Task: estimate the r2SCAN+rVV10 result for C₁₁H₁₃CuNO₆ [P2₁, No. 4].
Answer: single-crystal elastic constant C46 -1.0 GPa

Task: estimate the DFT-r2SCAN result for PtCrHfO₆ [P4₂nm, No. 102].
Answer: single-crystal elastic constant C11 293 GPa, single-crystal elastic constant C12 223 GPa, single-crystal elastic constant C13 182 GPa, single-crystal elastic constant C33 429 GPa, single-crystal elastic constant C44 91.9 GPa and single-crystal elastic constant C66 225 GPa